Computed values

Boltzmann equation in r²SCAN run on rhombohedral BaTiO₃, temperature: 600 finished: mean lattice thermal conductivity in r2SCAN at 600 K = 3.7 W/(m K)
HSE06 hybrid DFT run on α-quartz-type GaAsO₄ finished: calculated band gap = 5.42 eV
r2SCAN meta-GGA run on ZrPtSb [F-43m] finished: density = 10.23 g/cm³, energy above competing phases = 168 meV/atom, cohesive energy = 5.49 eV/atom, states at Fermi level = 1.18 per eV per atom
r2SCAN meta-GGA run on γ-MnO2 [C2/m] finished: density = 5.01 g/cm³, energy above competing phases = 7 meV/atom, cohesive energy = 4.97 eV/atom; vs experiment: MnO2 (phase not stated): density 5.03 g/cm³ (given as specific gravity), cohesive energy 1299.1 kJ/mol (enthalpy of atomisation at 298 K)
DFT (PBE) run on BiRhO [P4/nmm] finished: volume = 17.3 Å³/atom
r2SCAN meta-GGA run on TlLuW₂O₈ [P-3m1] (remark: without LO-TO splitting) finished: highest zone-center phonon frequency = 1005 cm-1
r²SCAN+rVV10 run on SnI2Cl4 [Pca21] finished: density = 3.39 g/cm³, energy above competing phases = 27 meV/atom, cohesive energy = 2.48 eV/atom
r²SCAN+rVV10 run on Ti₃RhH [P4₂/mmc] finished: volume = 12.9 Å³/atom
r²SCAN+rVV10 run on 1T-NbTe₂ [P-3m1] finished: width of the hyperbolic range of photon energy = 0.00 eV, chroma C* = 5, lightness L* = 66, redness a* = 4, yellowness b* = 2, least plasma energy over polarisations = 2.48 eV
r²SCAN+rVV10 run on Tl₂TeBr₆ [P4/mnc] (remark: without LO-TO splitting) finished: highest zone-center phonon frequency = 189 cm-1
r2SCAN meta-GGA run on Ta₂HSe₄ [R3m] finished: volume = 20.2 Å³/atom
HSE06 hybrid DFT run on ZnCl2 [P3121] finished: calculated least direct gap = 5.55 eV
r2SCAN meta-GGA run on Ca₅Ga₂As₆ [Pbam] finished: net magnetic moment = 0.00 μB/atom
r²SCAN+D4 with independent particles and HSE06's gap run on GaTeCl [Pnnm] finished: Abbe number = 10.1
r2SCAN meta-GGA run on CaMgHf2N4 [R-3m] finished: electronic permittivity = 7.64, lowest optical vibration at Γ = 64 cm⁻¹, highest vibration at Γ, with the longitudinal shift = 668 cm⁻¹, lowest polar vibration = 143 cm⁻¹, static birefringence = 2.88
r2SCAN meta-GGA run on NbOI₂ [C2] finished: static dielectric constant = 10.6